{"formula": "ZrAg2", "sg": "I4/mmm", "xc": "PET-OMAD-S (machine-learned potential)", "cell volume per atom [Å3/atom]": 18.3}
{"formula": "Ge2 Ti1 Zr1", "sg": "No. 187", "case": "started as P3m1", "xc": "PBE", "E_form [eV per atom]": -0.61}
{"formula": "Al5 As6 Ga1", "sg": "No. 25", "case": "-1.5% biaxial strain in the (001) plane", "xc": "GFN1-xTB (tight binding)", "strain-induced change in total energy [meV per atom]": 2.593, "mean in-plane stress (negative in compression) [GPa]": -1.285}
{"formula": "O5 Sb1 Ta1", "sg": "No. 107", "xc": "MACE-MPA-0 (machine-learned potential)", "cell volume per atom [Å3/atom]": 19.0}
{"formula": "NbSSe", "case": "sheet, +0.75% biaxial strain in its plane", "xc": "GFN1-xTB (tight binding)", "DOS within ~0.2 eV of EF [states/eV per atom]": 1.548, "strain-induced change in total energy [meV per atom]": 1.006, "average in-plane stress (tensile positive) [N/m]": 0.525}
{"formula": "ZnSiSe3", "sg": "R3c", "xc": "MACE-MPA-0 (machine-learned potential)", "E_form [eV per atom]": -0.24}
{"formula": "Ge2 S1 Se3", "case": "two-dimensional structure", "xc": "PW91", "remark": "doubtful", "electron work function [eV]": 5.80}
{"formula": "H2 In1 N1 Pb1", "sg": "No. 187", "xc": "HSE06", "calculated energy gap [eV]": 0.00}